Computed values

Formula; Case; Functional; Remark; NQCC C_Q for Ga-71 [MHz]
amorphous InGaZnO4; "Ga atom (bonded to 5 O; 3.78 Å from the defect) at an O vacancy holding two H (charge 0; as two H on metals; the missing O was bonded to 2 Ga and 1 Zn; nearest metals Ga at 1.9 Å, Zn at 2.1 Å, Ga at 2.5 Å, Ga at 3.1 Å and Zn at 3.4 Å)"; LAK on r²SCAN geometries; "such values missed their lab check; a learned potential made the glass"; 8.5